MACE-MPA-0 (machine-learned potential) run on monoclinic ordered Cd0.6Zn0.4Se0.2Te0.4S0.4 (space group Pm, No. 6) finished: volume = 28.3 Å³/atom